Calculated properties

r2SCAN+rVV10//rev-vdW-DF2 predicts that the reaction H2O2* → 2 OH* on Ir(111) precovered with 1.9 (MeCp) per nm² (1.61 nm² cell) (remark: the same calculation in rev-vdW-DF2 missed its lab check on clean surfaces' barriers; no saddle was found on the path; the clean surface's cell may differ in width) has an E_max(covered) − E_max(clean) along the proposed path, each referenced to the gas of -0.11 eV.